[N12-SX] Ta2Cr2O11 (R-3m, rhombohedral), ultrathin sheet, 2-layer slab: calculated band gap = 3.25 eV
[revTPSS] Mg2SeTe (11-20) (R3m, rhombohedral), 10.9 Å thin film: calculated band gap = 2.57 eV
[PBEsol] Fe3Ir8, (100) film, about 8 Å thick ({510} on the underlying cubic axes), with Rh for the outermost Ir: calculated band gap = 0.00 eV
[HISS] ZrCuGa (P-6m2), (11-20) surface, 6.2 Å film: calculated band gap = 0.00 eV
[HSE06] In2AlBSb4 (010) (Cm, monoclinic), 10.7 Å thin film: calculated band gap = 0.81 eV
[HSE06] Ga2SSe2 (Cm), (010) surface, 7.5 Å film: calculated band gap = 3.18 eV
[HSE12] LaYBC2 (100) (I4mm, tetragonal), 11.2 Å thin film: calculated band gap = 0.00 eV
[PBEsol] TbAgTe2 (P-421m) (remark: not the ground state; doubtful): calculated band gap = 0.00 eV
[r2SCAN+rVV10] NiAgCu4Al2 (11-20) (R3m, rhombohedral), 8.3 Å thin film: calculated band gap = 0.00 eV
[r2SCAN] LaAu3Ge (Cm, monoclinic): calculated band gap = 0.00 eV
[HSE06] Ba2Ag (Pnma): calculated band gap = 0.00 eV
[HSE06] Sc4N2Se3 (C2/m, monoclinic): calculated band gap = 2.25 eV